Formula, Symmetry, Case, Method, Remark, Result
reaction Ti(CH3CH(CH3)O)* + H* → Ti* + CH3CH(CH3)OH* on Si-terminated C54-TiSi2(111), -, -, r2SCAN+rVV10//rev-vdW-DF2, this method puts whole depositions too far uphill, reaction energy (each species adsorbed separately) 1.79 eV
lone Ag ad-atom on Cu(100), -, -, RPBE, the same calculation in r2SCAN+rVV10 missed its lab check on metal adatoms, adsorption energy from the free atom (negative if bound) -1.891 eV
Si (elemental silicon), #227, "primary knock-on silicon atom, one simulation of a primary knock-on atom with 4 bonds to silicon, 0 K cell of 144 atoms, launched with 10.9 eV roughly 3° off [1̄1̄1̄] and 69° from head-on toward a bonded neighbor, launch line passing 2.0 Å from the silicon atom 4.0 Å ahead", r2SCAN molecular dynamics, -, distance of the struck atom from its site (at 3.92 fs) 0.34 Å; distance of the struck atom from its site (at 5.26 fs) 0.45 Å; distance of the struck atom from its site (at 8 fs) 0.67 Å; distance of the struck atom from its site (at 10.84 fs) 0.89 Å; distance of the struck atom from its site (at 16.87 fs) 1.34 Å; distance of the struck atom from its site (at 25.13 fs) 1.89 Å
reaction Ti(N(CH3)2)2(NH)* → Ti(HN(CH3)2)(N(CH3)2)N* on N/Ti-terminated TiN(100), -, -, r2SCAN+rVV10//rev-vdW-DF2, the same calculation in rev-vdW-DF2 missed its lab check, activation barrier from the adsorbed reactant 1.92 eV
Al (aluminium), #225, "H atoms dispersed at random in the lattice interstices, c = 2.9/100 per lattice site", PBEsol, -, typical distance from H to the nearest H 5.52 Å; typical distance from H to the nearest Al 1.86 Å; typical distance from Al to the nearest Al 2.82 Å
low-density non-crystalline InGaZnO₄ (mass density 5.53 g/cm³), -, "Ga atom (bonded to 5 O at 1.83 to 2.19 Å), defect-free quenched configuration #2", HSE06 on r2SCAN geometries, such values missed their lab check; a learned potential made the glass, quadrupole coupling C_Q of ⁷¹Ga 26.5 MHz
"bare θ-TaN(0001), ending in Ta", -, surface N atom (bonded to 6 Ta; 1.5 Å below the surface's top heavy atom; one of 12 alike), r2SCAN+rVV10, -, shortest bond length N-Ta 2.20 Å; longest bond length N-Ta 2.24 Å
α-quartz SiO2, P3221, "interstitial F, charge 0, spin 1/2, about C1 symmetry, nucleus: Si with 4 O at 1.60 to 1.68 Å, 1.68 Å from the atom with the most spin", r2SCAN on HSE06 geometries, the isotropic part lacks core polarization, isotropic ²⁹Si hyperfine coupling a 31.4 MHz; axial ²⁹Si hyperfine coupling b (A∥ = a + 2b) -0.47 MHz